Calculated properties

According to HSE06 hybrid DFT, Mg on Dy's site in Dy2O3 (space group Ia-3) (on the 8a site with 6 O neighbours at a mean 2.28 Å, with the pure elements as reservoirs) (remark: the guest's 4f shell is frozen; not checked against measurements) has a defect formation enthalpy with the Fermi energy at midgap of 3.72 eV, a lowest-formation-energy charge state at midgap of -1 e, a formation energy (charge +3, Fermi level at VBM) of 3.91 eV, a formation energy (charge +2, Fermi level at VBM) of 4.22 eV, a formation energy (charge +1, Fermi level at VBM) of 4.62 eV and a formation energy (charge -1, Fermi level at VBM) of 6.45 eV. At the r2SCAN with HSE06 band edges level, Au on Zr's site in HfZrO4 (space group P-1) (an ordered alloy, with the pure elements as reservoirs) (remark: not checked against measurements) shows a defect formation enthalpy with the Fermi energy at midgap of 11.56 eV and a lowest-formation-energy charge state at midgap of -1 e. According to HSE06 hybrid DFT, the W_Al defect in zinc-blende AlAs (space group F4̄3m) (with the pure elements as reservoirs) (remark: a hybrid suits this metal reservoir poorly; not checked against measurements) has a defect formation enthalpy with the Fermi energy at midgap of 4.01 eV, a lowest-formation-energy charge state at midgap of 1 e, a formation energy (charge +1, Fermi level at VBM) of 2.96 eV, a formation energy (charge 0, Fermi level at VBM) of 4.31 eV and a formation energy (charge -1, Fermi level at VBM) of 6.22 eV. At the HSE06 hybrid DFT level, Cl on O's site in rhombohedral BaTiO3 (space group R3m) (with the pure elements as reservoirs) (remark: not checked against measurements) shows a defect formation enthalpy with the Fermi energy at midgap of 2.02 eV, a lowest-formation-energy charge state at midgap of 1 e and a formation energy (charge +1, Fermi level at VBM) of -0.13 eV. At the HSE06 hybrid DFT level, interstitial Pt in wurtzite GaN (space group P63mc) (with the pure elements as reservoirs) (remark: a lower state may be missing; a hybrid suits this metal reservoir poorly; not checked against measurements) shows a defect formation enthalpy with the Fermi energy at midgap of 6.90 eV, a lowest-formation-energy charge state at midgap of 0.00 e, a formation energy (charge +4, Fermi level at VBM) of 4.66 eV, a formation energy (charge +2, Fermi level at VBM) of 4.78 eV, a formation energy (charge +1, Fermi level at VBM) of 5.47 eV and a formation energy (charge 0, Fermi level at VBM) of 6.90 eV. At the rev-vdW-DF2 with HSE06 band edges level, Ge on Y's site in cubic Y2O3 (space group Ia-3) (on the 8a site with 6 O neighbours at a mean 2.28 Å, with the pure elements as reservoirs) (remark: not checked against measurements) shows a defect formation enthalpy with the Fermi energy at midgap of 6.24 eV and a lowest-formation-energy charge state at midgap of 1 e. At the HSE06 hybrid DFT level, the Clᵢ defect in zinc-blende InP (space group F4̄3m) (with the pure elements as reservoirs) (remark: a lower state may be missing; not checked against measurements) shows a defect formation enthalpy with the Fermi energy at midgap of 1.38 eV, a lowest-formation-energy charge state at midgap of 1 e, a formation energy (charge +1, Fermi level at VBM) of 0.67 eV and a formation energy (charge -1, Fermi level at VBM) of 2.79 eV. According to rev-vdW-DF2 with HSE06 band edges, the Siᵢ defect in rhombohedral Pb₂ZrTiO₆ (space group R3m) (with the pure elements as reservoirs) (remark: a lower state may be missing; not checked against measurements) has a defect formation enthalpy with the Fermi energy at midgap of -0.98 eV and a lowest-formation-energy charge state at midgap of 4 e. According to r2SCAN+rVV10 with HSE06 band edges, interstitial Si in wurtzite CdS (space group P63mc) (with the pure elements as reservoirs) (remark: a lower state may be missing; not checked against measurements) has a defect formation enthalpy with the Fermi energy at midgap of 2.22 eV and a lowest-formation-energy charge state at midgap of 2 e. At the r2SCAN with HSE06 band edges level, H on Ge's site in zinc-blende GeSi (space group F-43m) (with the pure elements as reservoirs) (remark: not checked against measurements) shows a defect formation enthalpy with the Fermi energy at midgap of 3.25 eV and a lowest-formation-energy charge state at midgap of -1 e. At the HSE06 hybrid DFT level, P on Ga's site in GaAl7N8 (space group Cm) (an ordered alloy, with the pure elements as reservoirs) (remark: not checked against measurements) shows a defect formation enthalpy with the Fermi energy at midgap of 1.22 eV, a lowest-formation-energy charge state at midgap of 2 e, a formation energy (charge +2, Fermi level at VBM) of -4.01 eV and a formation energy (charge 0, Fermi level at VBM) of 3.94 eV. According to r2SCAN with HSE06 band edges, the Li_Zr defect in monoclinic ZrO₂ (space group P2₁/c) (with the pure elements as reservoirs) (remark: an unsure finite-size correction; not checked against measurements) has a defect formation enthalpy with the Fermi energy at midgap of 7.54 eV and a lowest-formation-energy charge state at midgap of -3 e. According to r2SCAN with HSE06 band edges, the Ba_Ga defect in rhombohedral ZnInGaO₄ (space group R3m) (with the pure elements as reservoirs) (remark: not converged with the cell's size; not checked against measurements) has a defect formation enthalpy with the Fermi energy at midgap of 2.83 eV and a lowest-formation-energy charge state at midgap of -1 e. At the r2SCAN with HSE06 band edges level, the Fᵢ defect in tetragonal ordered Ge₀.₂₅Si₀.₇₅ (space group P4̄m2) (an ordered alloy, with the pure elements as reservoirs) (remark: a lower state may be missing; not checked against measurements) shows a defect formation enthalpy with the Fermi energy at midgap of -1.91 eV and a lowest-formation-energy charge state at midgap of 1 e. At the r2SCAN with HSE06 band edges level, the Y_Ti defect in anatase (TiO₂) (with the pure elements as reservoirs) (remark: not checked against measurements) shows a defect formation enthalpy with the Fermi energy at midgap of 1.43 eV and a lowest-formation-energy charge state at midgap of -1 e. According to HSE06 hybrid DFT, Zr on Nb's site in ferroelectric LiNbO3 (space group R3c) (with the pure elements as reservoirs) (remark: a hybrid suits this metal reservoir poorly; not checked against measurements) has a defect formation enthalpy with the Fermi energy at midgap of -0.69 eV, a lowest-formation-energy charge state at midgap of -1 e, a formation energy (charge +3, Fermi level at VBM) of -3.07 eV and a formation energy (charge -1, Fermi level at VBM) of 1.93 eV.